{"formula": "V_Ge near the GeO2/Ge(001) interface", "case": "5.1 Å into Ge from interface 1, 4-fold Ge-coordinated site", "xc": "HSE06 hybrid DFT", "remark": "one site in one model; one charge is only metastable; not converged with the cell's size; this method missed its lab check", "defect level for the vertical transition from charge +1 to 0, measured from the germanium valence band edge [eV]": -0.21, "energy gained by relaxing the defect in charge state 0 from the geometry of charge state +1 [eV]": 0.18, "1D configuration coordinate offset ΔQ, charge states +1/0 [amu^½ Å]": 4.6}
{"formula": "V_Ge near the SiO2/Ge(001) interface", "case": "7.7 Å into Ge from interface 1, 4-fold Ge-coordinated site", "xc": "HSE06 hybrid DFT", "remark": "one site in one model; not converged with the cell's size; this method missed its lab check", "defect level for the vertical transition from charge -2 to -3, measured from the germanium valence band edge [eV]": 0.76, "energy gained by relaxing the defect in charge state -3 from the geometry of charge state -2 [eV]": 0.10, "defect level for the vertical transition from charge -3 to -2, measured from the germanium valence band edge [eV]": 0.61, "energy gained by relaxing the defect in charge state -2 from the geometry of charge state -3 [eV]": 0.05, "1D configuration coordinate offset ΔQ, charge states -2/-3 [amu^½ Å]": 2.1}
{"formula": "V_Ge near the Al2O3/Ge(001) interface", "case": "Al2O3/Ge(001) interface 1 at the upper face of the Ge, 3.3 Å deep in Ge, site with Ge coordination number 4", "xc": "HSE06 hybrid DFT", "remark": "one site in one model; one charge is only metastable; not converged with the cell's size; this method missed its lab check", "defect level for the vertical transition from charge -3 to -4, measured from the germanium valence band edge [eV]": 1.10, "energy gained by relaxing the defect in charge state -4 from the geometry of charge state -3 [eV]": 0.11, "defect level for the vertical transition from charge -4 to -3, measured from the germanium valence band edge [eV]": 0.86, "energy gained by relaxing the defect in charge state -3 from the geometry of charge state -4 [eV]": 0.13, "1D configuration coordinate offset ΔQ, charge states -3/-4 [amu^½ Å]": 2.7}